(110) Sc2VO5 surface (Cmc21, No. 36) | r²SCAN+rVV10 | ionization energy: 4.36 eV
Ni6RuZn (Fm-3m), double counting: fixed, kelvin: 600 | r²SCAN+DMFT at 600 K with a fixed double counting | magnetic-ion character at the poorer band edge in DMFT, set to 0 if gapless or if a wide band determines the gap: 0.00 %
LiBiMg7Sn3O16 (P2, No. 3) | r2SCAN | density: 5.09 g/cm^3 | formation energy ΔE_cp relative to the most competing phases: 9 meV/atom | cohesive energy: 4.86 eV atom⁻¹
LuTa3O9 (P21/m) | HSE06 with spin-orbit coupling | Rashba character of the spin texture around the conduction band minimum in HSE06: 0.00 % | valley splitting energy at the top of the valence band with the HSE06 hybrid functional: 0.000 meV | HSE06 lowest direct band gap minus fundamental band gap, both including spin–orbit coupling: 0.14 eV